Simulation summary

| Compound | Space group | Case | Theory | Result | expt. |
|---|---|---|---|---|---|
| Mg₃CrN₄ (magnesium chromium nitride) | I4̄2m | - | r²SCAN+rVV10 | magnetization M 0.00 Bohr magnetons per atom | - |
| Cu₃Mn₂Ta₂O₁₂ (copper manganese tantalum oxide) | Pn3̄ | - | r²SCAN+U | crystal density 7.19 g/cc | - |
| Li₄₇MoNO₂₃ | Pm | - | hybrid DFT (HSE06) | theoretical electronic band gap 2.96 eV | - |
| fcc Cd(100) surface | - | - | DFT (r2SCAN) | WF 3.88 eV | Cd (phase not stated): work function 4.08 eV (average of widely scattered measurements) |
| C₆Mo₇N₂Nb₂O₂ | P6₃/mmc | - | DFT (r2SCAN) | cell volume per atom 10.7 Å³/atom | - |
| Ti-Au-Al compound TiAuAl₂ | P4/mmm | - | DFT (r2SCAN) | crystal density 7.89 g/cc; energy relative to competing phases -22 meV atom⁻¹; cohesion energy 4.36 eV atom⁻¹; density of states at the Fermi energy 0.44 per eV per atom | - |
| ZnAl₂SnAs₄ (zinc aluminum tin arsenide) | I4̄ | - | r²SCAN+rVV10 | crystal density 4.69 g/cc; energy relative to competing phases 4 meV atom⁻¹; cohesion energy 3.53 eV atom⁻¹ | - |
| HgOS | Ama2 | - | G0W0 from r²SCAN | one-shot GW band gap 3.36 eV | - |
| Hf2Ni | I4/mcm | - | DFT (r2SCAN) | crystal density 12.98 g/cc; energy relative to competing phases 13 meV atom⁻¹; cohesion energy 6.11 eV atom⁻¹; density of states at the Fermi energy 0.65 per eV per atom | - |
| Cs₂Li₈S₂Se₃ | I4/mmm | - | hybrid DFT (HSE06) | cell volume per atom 21.4 Å³/atom | - |
| SmAgTe₂ (samarium silver telluride) | Pnma | neutral tellurium vacancy (VTe), Te-rich limit | r²SCAN+rVV10 | formation energy E_f 2.31 eV | - |
| HfFeP6 | C2/m | - | DFT (r2SCAN) | crystal density 5.07 g/cc; energy relative to competing phases 303 meV atom⁻¹; cohesion energy 4.23 eV atom⁻¹; density of states at the Fermi energy 0.28 per eV per atom | - |
| KHf₂N₃ (potassium hafnium nitride) | I4/mmm | - | r²SCANh | theoretical electronic band gap 2.52 eV | - |
| Ge₃Sb₅Ti₄ | P4̄2m | - | DFT (r2SCAN) | cell volume per atom 19.6 Å³/atom | - |
| HgO | Pnma | - | hybrid DFT (HSE06) | theoretical minimum vertical gap between the valence and conduction bands 3.20 eV; crystal density 9.97 g/cc | density 11.14 g/cm³ (montroydite, orthorhombic) |
| Y₃BiO₇ (yttrium bismuth oxide) | Cmcm | neutral oxygen vacancy (VO) | DFT (r2SCAN) | ΔM_tot per vacancy 0.00 Bohr magnetons | - |